DFT results

When Ba2AgScO4 in P4/mmm is calculated with r2SCAN, the shear modulus is 36 GPa and the Young's modulus is 95 GPa.

We ran r2SCAN on LaAuTe2 in Pbcm, no. 57 and found that its magnetic moment is 0.0 μB per atom.

When SmCrO4Cl in C2/m is calculated with r²SCAN+rVV10, the density is 4.32 g/cm³ and the energy above competing phases is -29 meV/atom.

We ran the study of adsorption in HSE06 (starting from r²SCAN's structures) on the (31-2) surface plane of Ti3Nb2C4 in C2/m, no. 12 and found that its adsorption energy of H by HSE06 is -1.00 eV, its adsorption energy of Cl by HSE06 is -2.27 eV and its adsorption energy of H less that of Cl by HSE06 is 1.27 eV.

When K2TiTeO6 in P-31c, no. 163 is calculated with r²SCAN+rVV10, the shear modulus is 37 GPa and the Young's modulus is 95 GPa.

When SbTe2 in P-3m1, no. 164 is calculated with r²SCAN+rVV10, the density is 6.56 g/cm³, the energy above competing phases is 69 meV/atom, the cohesive energy is 2.64 eV/atom and the states at Fermi level is 0.68 per eV per atom.

We ran r2SCAN on WRu7 in Fm-3m, no. 225 and found that its formation energy is 0.1 eV per atom.

When BaWO4 in P21/c is calculated with r2SCAN, the electronic permittivity by r2SCAN is 3.98.